Sn2Pt2Se5S3, sheet | r2SCAN meta-GGA (remark: doubtful: it includes the strain energy of another functional's geometry) | alloy formation energy referenced to the corresponding SnPtS₄ and SnPtSe₄ sheets 17.73 meV/atom